Calculated properties

LAK on r²SCAN geometries predicts that a Ga atom (bonded to 5 O; 3.84 Å from the defect) at an O vacancy holding one H (charge +1; as H on metal; the missing O was bonded to 3 In and 1 Zn; nearest metals Zn at 1.8 Å, In at 2.1 Å, In at 2.4 Å, In at 2.5 Å and Ga at 3.6 Å) in a-InGaZnO₄ (remark: such values missed their lab check; a learned potential made the glass; the sign means little, as η is near 1) has a gallium-71 quadrupolar coupling C_Q of 15.2 MHz.